Simulation summary

## Hf12Re5Os4Au5(001) slab (C2/m)
r2SCAN results
remark: on the HfAu side of (001), with the saddle 0.94 eV below the gas
Ea(H2O(g) dissociative adsorption, r2SCAN): 0.00 eV